Computed values

alpha-alumina (R-3c), Mg on the Al site adjacent to Si on the Al site (MgAl–SiAl), charge +1, spin 1/2, about C1 symmetry, nucleus: O with 4 Al at 1.88 to 2.04 Å, 2.47 Å from the atom with the most spin by DFT-HSE06 => integrated p spin density inside the atomic PAW sphere 0.149 electrons
m-hafnium oxide, Lu on the Hf site adjacent to Lu on the Hf site (LuHf–LuHf), charge -1, spin 1/2, about C1 symmetry, nucleus: O with 1 Hf at 2.10 Å and 2 Lu at 2.23 to 2.30 Å, with the most spin by DFT-HSE06 (remark: this charge is never the stable one) => integrated p spin density inside the atomic PAW sphere 0.658 electrons